Calculated properties

1. InAuZr (F-43m, no. 216), neutral Va_In center: r2SCAN change of the net moment by a vacancy 3 μB
2. HgNbTa (P4/nmm, no. 129): r2SCAN (remark: the magnetic order is undecided) net moment 0.15 μB/atom
3. Ti2Bi2TlNaO8 (P21, no. 4): r2SCAN+rVV10 net moment 0.00 μB/atom
4. TiNa2GeO5 (P4/nmm, no. 129): HSE06 calculated least direct gap 5.51 eV, calculated band gap with spin-orbit coupling 5.33 eV
5. Ni2ZnSi (P4/mmm), (001) surface, no spin: r2SCAN surface energy 1.78 J/m2
6. ThBePO4N (P21/c, no. 14): r2SCAN shear modulus 86 GPa, Young's modulus 220 GPa
7. TaSr2Na3O6 (C2/m, no. 12): r2SCAN energy of formation -2.65 eV/atom
8. HfY2S5 (C2/m, no. 12), neutral Va_Hf center, Hf-rich: r2SCAN defect formation energy 7.54 eV
9. W2Ta5CsSi14N28 (Pm, no. 6): r2SCAN bulk modulus 78 GPa
10. Ho2BaTe4 (Pnma, no. 62): r2SCAN+rVV10 density 6.66 g/cm³, energy above competing phases -41 meV/atom
11. LiGaS2 (I-42d): G0W0 from r2SCAN (with r2SCAN's spin-orbit coupling added) calculated least direct gap by G0W0 with spin-orbit coupling 4.87 eV, calculated excess of the least direct gap over the band gap by G0W0 with spin-orbit coupling 0.00 eV
12. CsTe2O6(10-11) slab (R-3m, no. 166): r2SCAN surface energy 0.60 J/m2
13. PtMgSr (P4/nmm, no. 129), elements: metals: r2SCAN energy of the cheapest swap of two unlike atoms 1.74 eV
14. hexagonal zinc telluride (P63mc, no. 186): r2SCAN+rVV10 shear modulus 25 GPa, Young's modulus 64 GPa; vs expt.: ZnTe (F-43m): shear modulus = 23.5 GPa, Young's modulus = 60 GPa (polycrystal, 298 K)
15. BiAg3Cl6 (R-3, no. 148): HSE06 energy of formation -0.78 eV/atom
16. Ag5F (P-3m1, no. 164): r2SCAN density 9.66 g/cm³, energy above competing phases 4 meV/atom, cohesive energy 2.96 eV/atom, states at Fermi level 0.19 per eV per atom
17. WCu4Ca3O8 (C2/m, no. 12): HSE06 calculated least direct gap 2.50 eV, density 4.86 g/cm³
18. IrRuLaSi2 (I-4m2, no. 119): PBEsol calculated band gap 0.00 eV
19. Pt5ScGe(116) slab (I4/mmm, no. 139): r2SCAN surface energy 1.69 J/m2
20. La3B3N (P-1): r2SCAN volume 19.3 Å³/atom
21. Ga3Cu2 (P4/mmm, no. 123): r2SCAN+rVV10 volume 14.2 Å³/atom
22. ThCr2Si2-type Co2SrSi2, elements: metals: r2SCAN energy of the cheapest swap of two unlike atoms 2.92 eV
23. GeS2 (I41/acd), (100) surface: r2SCAN surface energy 0.50 J/m2
24. SnS2 (tin(IV) sulfide) (R-3m, no. 166): r2SCAN+rVV10 energy of formation -0.52 eV/atom; vs expt.: SnS2 (berndtite, P-3m1): formation enthalpy = -36.7 kcal/mol